First-principles data

Crystal & Space group & System & Theory & Result & observed \\
\hline
Zn2HfTiN4 & P2/m, monoclinic & - & HSE & theoretical density 8.185 g/cm3; average nearest-neighbor distance ⟨d_NN⟩ 2.142 Å; cell length a 5.306 Å; b-axis lattice constant 3.117 Å; cell length c 5.394 Å; β (conventional cell) 110.1 ° & - \\
LiSc2TaO6 & P21/c & - & r²SCAN & theoretical density 5.637 g/cm3; average nearest-neighbor distance ⟨d_NN⟩ 1.983 Å; cell length a 5.070 Å; b-axis lattice constant 5.281 Å; cell length c 9.461 Å; β (conventional cell) 119.6 ° & - \\
YGaCu2Te4 & P2/m, monoclinic & - & r²SCAN & theoretical density 6.049 g/cm3; average nearest-neighbor distance ⟨d_NN⟩ 2.651 Å; cell length a 6.984 Å; b-axis lattice constant 4.236 Å; cell length c 7.414 Å; β (conventional cell) 94.80 ° & - \\
Sn2PbGeSe8 & P2/m & - & rVV10 & theoretical density 6.165 g/cm3; average nearest-neighbor distance ⟨d_NN⟩ 2.801 Å; cell length a 7.104 Å; b-axis lattice constant 4.014 Å; cell length c 10.91 Å; β (conventional cell) 95.63 ° & - \\
SrMgTl2 & Fm-3m, cubic & - & r²SCAN & theoretical density 7.637 g/cm3; average nearest-neighbor distance ⟨d_NN⟩ 3.325 Å; cell length a 7.679 Å; avg. NN distance at the Tl site (8 neighbors) 3.325 Å & - \\
ZnPt2In & Pmm2, orthorhombic & - & r²SCAN & theoretical density 14.76 g/cm3; average nearest-neighbor distance ⟨d_NN⟩ 2.737 Å; cell length a 2.899 Å; b-axis lattice constant 4.634 Å; cell length c 4.776 Å; avg. NN distance at the Zn site (12 neighbors) 2.845 Å & - \\
HfAsBi & P4/nmm, tetragonal & - & r²SCAN & theoretical density 10.71 g/cm3; average nearest-neighbor distance ⟨d_NN⟩ 2.755 Å; cell length a 4.116 Å; cell length c 8.465 Å; avg. NN distance at the Bi site (8 neighbors) 3.115 Å & - \\
ScIrAg6 & Fm-3m, cubic & - & r²SCAN & theoretical density 10.71 g/cm3; average nearest-neighbor distance ⟨d_NN⟩ 2.894 Å; cell length a 8.186 Å; avg. NN distance at the Ag site (12 neighbors) 2.894 Å & - \\
RhSn2 & Fm-3m, cubic & ε_biax = +1% in the (001) plane & r²SCAN & theoretical density 8.764 g/cm3; average nearest-neighbor distance ⟨d_NN⟩ 2.757 Å; d_min(Sn–first shell) 2.757 Å; maximum distance from Sn to its first-shell neighbors 2.757 Å; strain along the (001) plane normal -1.074 % & unstrained RhSn2 (CoGe2 type): density 9.39 g/cm³ (low-temperature form) \\
LaAuCo2 & R3m, rhombohedral & - & r²SCAN & theoretical density 9.579 g/cm3; average nearest-neighbor distance ⟨d_NN⟩ 2.635 Å; cell length a 4.130 Å; cell length c 15.97 Å; d_avg (Co site to first-shell neighbours) 2.678 Å & - \\
PtAu2Zn3 & P4/mmm, tetragonal & - & r²SCAN & theoretical density 14.36 g/cm3; average nearest-neighbor distance ⟨d_NN⟩ 2.699 Å; cell length a 2.919 Å; cell length c 10.66 Å; avg. NN distance at the Pt site (8 neighbors) 2.653 Å & - \\
Mg2Ti2Zr & I4/mmm, tetragonal & - & r²SCAN & theoretical density 3.843 g/cm3; average nearest-neighbor distance ⟨d_NN⟩ 3.042 Å; cell length a 3.067 Å; cell length c 21.64 Å; avg. NN distance at the Ti site (12 neighbors) 3.053 Å & - \\
Ga2AlBN4 & P3m1, trigonal & - & r²SCAN & theoretical density 4.932 g/cm3; average nearest-neighbor distance ⟨d_NN⟩ 1.782 Å; cell length a 3.035 Å; cell length c 9.848 Å; d_avg (N site to first-shell neighbours) 1.855 Å & - \\
Ag2In4Ni2BiSb3 & C2, monoclinic & - & r²SCAN & theoretical density 8.572 g/cm3; average nearest-neighbor distance ⟨d_NN⟩ 2.757 Å; cell length a 9.653 Å; b-axis lattice constant 9.794 Å; cell length c 5.616 Å; β (conventional cell) 94.26 ° & - \\
YMn2GeSi & I4mm & - & GGA-PBEsol & theoretical density 6.382 g/cm3; average nearest-neighbor distance ⟨d_NN⟩ 2.475 Å; cell length a 3.864 Å; cell length c 10.44 Å; avg. NN distance at the Y site (16 neighbors) 3.127 Å & - \\
TaNb2Mn & Immm, orthorhombic & - & r²SCAN & theoretical density 10.86 g/cm3; average nearest-neighbor distance ⟨d_NN⟩ 2.700 Å; cell length a 3.166 Å; b-axis lattice constant 4.427 Å; cell length c 9.198 Å; avg. NN distance at the Ta site (14 neighbors) 2.944 Å & - \\